formula  space group  system  method  remark  isotropic hf interaction constant a of ⁶⁹Ga [MHz]  Ga-69 dipolar hyperfine constant A$_{dip}$ (A∥ = A$_{iso}$ + 2A_dip) [MHz]
wurtzite GaN  -  N-site As (AsN), charge +1, spin 1/2, about C1 symmetry, nucleus: Ga with 3 N at 1.92 to 1.93 Å and 1 As at 2.28 Å, 2.28 Å from the atom with the most spin  DD-PBE0 on HSE06 geometries  the isotropic part lacks core polarization  -49.9  1.55
β-Ga2O3  C2/m  N on O's site next to N on O's site, charge -1, spin 1/2, on the O site with 3 Ga at a mean 1.87 Å and the O site with 3 Ga at a mean 1.87 Å, about C2h symmetry, nucleus: Ga with 1 N at 1.85 Å and 3 O at 1.85 to 1.88 Å, 1.85 Å from the atom with the most spin, mean of 4 alike  PBEsol on HSE06 geometries  this charge is never the stable one; the isotropic part lacks core polarization  -75.6  2.74